Calculated properties

| formula | space group | functional | remark | CBM effective mass [mₑ] |
|---|---|---|---|---|
| ordered PbS₀.₄Te₀.₆ | C2/m, monoclinic | GGA-PBEsol | doubtful: it relaxed to a cell whose proportions differ from the given one's by over 8% | 0.12 |
| BiGeInS | P3m1, trigonal | r2SCAN+D3(BJ) | - | 0.32 |
| potassium barium mercury arsenide (KBaHgAs) | F4̄3m, cubic | GGA-PBEsol | - | 0.17 |
| strontium calcium selenide (SrCa₅Se₆) | C2/m, monoclinic | MS-B86bl | doubtful | 0.41 |